Simulation summary

r²SCAN predicts that the (331) surface of Sc6Pd7Ga16 (space group Fm-3m) has a surface energy of 1.17 J/m2.
r²SCAN predicts that Ta2SnO6 (space group No. 62) has a magnetic moment of 0.00 μB/atom.